DFT results

rock-salt TbN (2 1 0) surface, TbN-terminated, with TbN beneath, from the bulk band edges by DFT (r2SCAN) (remark: 4f levels left out) => ionisation energy 3.33 eV
Sr₂CuZn (#160) by r²SCAN+rVV10 => atomic volume 32.1 Å³/atom
full-Heusler Co₂CrAl (1 1 1) surface, Cr-terminated, with Co beneath by DFT (r2SCAN) => electron work function 3.80 eV
CaSnO₃ (#62), F-on-O substitution (F_O), site 4c at 0.46 0.25 0.6, in the growth that favours it most by r²SCAN with HSE06 band edges => formation energy at the VBM for charge state +1 -2.41 eV, formation energy at the VBM for charge state 0 1.76 eV
FeB-type LaSi (1 0 0) surface, La-terminated, with Si beneath by DFT (r2SCAN) => specific surface energy 1.31 J/m^2
Hg2CdS3 (Cmc21), (110) surface, ending in HgCdS2 over HgCdS2, from the bulk band edges by r²SCAN+rVV10 => electron affinity χ 5.36 eV
57R-SiC (101̄4) surface (#160), terminated by Si (out of Si₂C), with a half-occupied layer of C, Si (out of SiC₂), C, a half-occupied layer of Si₄C₄, Si, SiC, C (out of SiC), Si (out of SiC), C, Si₃C₄ (out of Si₄C₄) and Si beneath, from the bulk band edges by DFT (r2SCAN) => electron affinity χ 3.46 eV; vs lab value: SiC (6H, P63mc): electron affinity 3.45 eV
Tm(OH)₂Cl (1 0 1̄) surface (#11), O-terminated, with H beneath by r²SCAN+rVV10 (remark: 4f levels left out) => scalar surface stress ½ Tr f (positive if tensile) 1.3 N/m
AuAsOS (#4), O vacancy defect (Vac_O), site 2a at 0.08 -0.08 0.47 by DD-RSH-CAM (remark: further charges may be stable) => (2+/+) charge transition level above the VBM 0.70 eV, (2+/+) charge transition level below the CBM 2.86 eV, (+/0) charge transition level above the VBM 0.93 eV, (+/0) charge transition level below the CBM 2.63 eV
MgAl2Te4 (I-4), (100) surface, ending in Te over half a plane of Te and MgAl2, from the bulk band edges by r²SCAN+rVV10 => ionisation energy 6.46 eV
rhombohedral HoOF (011̄2) surface, OF-terminated, with Ho beneath, from the bulk band edges by hybrid DFT (HSE06) (remark: 4f levels left out) => electron affinity χ 0.88 eV
Ba₂Pd₂Al₃ (#12), neutral Ba vacancy defect (Vac_Ba), Ba-rich by DFT (r2SCAN) => formation energy without structural relaxation 2.02 eV, total moment difference (final − initial) 0.0 μ_B
Rb₂YScTe₄ (#10), self-trapped electron by r²SCAN+rVV10 (remark: no self-trapped carrier was found) => polaron binding energy 0.00 eV
Cu₂BeSiSe₄ (#121), Ni-on-Cu substitution (Ni_Cu) by r²SCAN with HSE06 band edges (remark: further charges may be stable) => number of singly occupied orbitals in the 0 charge state 1, number of singly occupied orbitals in the -1 charge state 0.00
α-quartz SiO₂, S–Mg complex (S_O–Mg_Si) by hybrid DFT (HSE06) (remark: Mg_Si–S_O(+3) has rearranged away from the named sites; Mg_Si–S_O(+3) may not be converged; the host may rearrange around Mg_Si–S_O(+3); the host may rearrange around Mg_Si(+1); a lower state of Mg_Si(+1) may be missing; S_O(+2) may not be converged; the host may rearrange around S_O(+2)) => complex binding energy (EF at the VBM, energy released on pairing) 7.17 eV
diamond cubic Si (Fd-3m), Au on Si's site next to interstitial H by DFT (r2SCAN) => (+/0) charge transition level above the VBM 0.07 eV, (0/-) charge transition level above the VBM 0.45 eV, (-/2-) charge transition level above the VBM 0.81 eV
wurtzite AlN, interstitial Ru diffusion, 2+ charge state by RPA+ on r²SCAN's orbitals (remark: this method missed its lab check) => migration energy within the (0 0 1) plane 3.39 eV
BiCuOTe (#129), neutral O vacancy defect (Vac_O), O-rich by DFT (r2SCAN) => ΔEf 3.34 eV
RbAg₃S₂ (#12), vanadium-on-Ag substitution, site 4i at 0.4 0 0.35 by r²SCAN with HSE06 band edges (remark: further charges may be stable) => (3+/2+) charge transition level above the VBM 0.03 eV, (3+/2+) charge transition level below the CBM 1.11 eV
MgTi₂O₂(PO₄)₂ (#14), Mg vacancy defect (Vac_Mg) by hybrid DFT (HSE06) => (-/2-) charge transition level above the VBM 1.78 eV, (-/2-) charge transition level below the CBM 3.29 eV
Lu₆Ge₄O₁₇ (0 0 1) surface (#13), Lu-terminated, with O and O beneath, from the bulk band edges by DFT (r2SCAN) => electron affinity χ 1.39 eV
CeRu2Si2 (I4/mmm), (103) surface, ending in Ru over Si by DFT (r2SCAN) => scalar surface stress ½ Tr f (positive if tensile) 0.6 N/m
SrMn₂(PO₄)₂ (1 0 0) surface (#2), Sr-terminated, with Mn beneath, from the bulk band edges by hybrid DFT (HSE06) => electron affinity χ 1.15 eV
ordered RbZnAs₀.₅P₀.₅ (#187), Al-on-Zn substitution (Al_Zn), site 1f at 2/3 1/3 0.5 by r²SCAN+rVV10 with HSE06 band edges => PL band width W(300 K) for hole capture by the 0 state 0.37 eV